First-principles data

Na2Cr2SiSe6 (space group C2/m) / r2SCAN / net magnetic moment μ 0.00 μB/atom
Y2MnCo3 (space group P63/mmc) / r2SCAN / net magnetic moment μ 1.14 μB/atom
V3O5F (space group P2/m) / r2SCAN+U / net magnetic moment μ 0.44 μB/atom
La2PuTaN5 (space group Cmc21) / r2SCAN / net magnetic moment μ 0.44 μB/atom
Ni6Cu5In (space group P2/m) / r2SCAN / net magnetic moment μ 0.00 μB/atom
Y4Ag (space group I4/m) / r2SCAN / net magnetic moment μ 0.00 μB/atom
EuCo2Ga8 (space group Pbam) / r2SCAN / net magnetic moment μ 0.00 μB/atom
Co3Ga2Al2 (space group R-3m) / r2SCAN / net magnetic moment μ 0.00 μB/atom